{"formula": "Pr3TiSb5", "sg": "P63/mcm", "xc": "r²SCAN+rVV10", "remark": "metallic, and in good metals electrons carry most of the heat", "electronic thermal conductivity at 300 K from the Wiedemann–Franz law (r2SCAN) [W/m·K]": 14, "B/G": 1.88, "speed of longitudinal sound waves [km s⁻¹]": 3.99, "shear sound velocity [km s⁻¹]": 2.23, "mean sound speed [km s⁻¹]": 2.48, "Debye characteristic temperature [K]": 246, "minimum lattice thermal conductivity κ_min [W/m·K]": 0.52}
{"formula": "Zr2Ge", "sg": "P-62m", "xc": "DFT (r2SCAN)", "remark": "metallic, and in good metals electrons carry most of the heat", "electronic thermal conductivity κe at 300 K estimated using the Wiedemann-Franz law [W/m·K]": 16, "B/G": 1.75, "speed of longitudinal sound waves [km s⁻¹]": 5.69, "shear sound velocity [km s⁻¹]": 3.24, "mean sound speed [km s⁻¹]": 3.60, "Debye characteristic temperature [K]": 392, "minimum lattice thermal conductivity κ_min [W/m·K]": 0.91}
{"formula": "TiNb3Al2C2", "sg": "P3m1", "xc": "DFT (r2SCAN)", "remark": "metallic, and in good metals electrons carry most of the heat", "Wiedemann–Franz estimate of the electron thermal conductivity in PBEsol at 300 K [W/m·K]": 30, "B/G": 1.45, "speed of longitudinal sound waves [km s⁻¹]": 7.61, "shear sound velocity [km s⁻¹]": 4.56, "mean sound speed [km s⁻¹]": 5.04, "Debye characteristic temperature [K]": 618, "minimum lattice thermal conductivity κ_min [W/m·K]": 1.6}
{"formula": "Sc2AsO", "sg": "R-3m", "xc": "DFT (r2SCAN)", "remark": "metallic, and in good metals electrons carry most of the heat", "electronic thermal conductivity κe at 300 K estimated using the Wiedemann-Franz law [W/m·K]": 8.1, "B/G": 1.81, "speed of longitudinal sound waves [km s⁻¹]": 6.59, "shear sound velocity [km s⁻¹]": 3.72, "mean sound speed [km s⁻¹]": 4.14, "Debye characteristic temperature [K]": 495, "minimum lattice thermal conductivity κ_min [W/m·K]": 1.3}
{"formula": "Sc2HfAl9", "sg": "P4/mmm", "xc": "DFT (r2SCAN)", "remark": "metallic, and in good metals electrons carry most of the heat", "electronic thermal conductivity κe at 300 K estimated using the Wiedemann-Franz law [W/m·K]": 78, "B/G": 1.30, "speed of longitudinal sound waves [km s⁻¹]": 6.96, "shear sound velocity [km s⁻¹]": 4.29, "mean sound speed [km s⁻¹]": 4.73, "Debye characteristic temperature [K]": 548, "minimum lattice thermal conductivity κ_min [W/m·K]": 1.3}
{"formula": "beta-Ti3Au", "sg": "Pm-3n", "xc": "DFT (r2SCAN)", "remark": "metallic, and in good metals electrons carry most of the heat", "electronic thermal conductivity κe at 300 K estimated using the Wiedemann-Franz law [W/m·K]": 17, "B/G": 1.92, "speed of longitudinal sound waves [km s⁻¹]": 5.38, "shear sound velocity [km s⁻¹]": 2.99, "mean sound speed [km s⁻¹]": 3.33, "Debye characteristic temperature [K]": 390, "minimum lattice thermal conductivity κ_min [W/m·K]": 0.98}
{"formula": "L12 NbRu3", "sg": "Pm-3m", "xc": "DFT (r2SCAN)", "remark": "metallic, and in good metals electrons carry most of the heat", "electronic thermal conductivity κe at 300 K estimated using the Wiedemann-Franz law [W/m·K]": 56, "B/G": 2.15, "speed of longitudinal sound waves [km s⁻¹]": 6.42, "shear sound velocity [km s⁻¹]": 3.44, "mean sound speed [km s⁻¹]": 3.85, "Debye characteristic temperature [K]": 469, "minimum lattice thermal conductivity κ_min [W/m·K]": 1.2}
{"formula": "ScPdPt2", "sg": "P4/mmm", "xc": "DFT (r2SCAN)", "remark": "metallic, and in good metals electrons carry most of the heat", "electronic thermal conductivity κe at 300 K estimated using the Wiedemann-Franz law [W/m·K]": 45, "B/G": 2.39, "speed of longitudinal sound waves [km s⁻¹]": 4.63, "shear sound velocity [km s⁻¹]": 2.40, "mean sound speed [km s⁻¹]": 2.69, "Debye characteristic temperature [K]": 319, "minimum lattice thermal conductivity κ_min [W/m·K]": 0.84}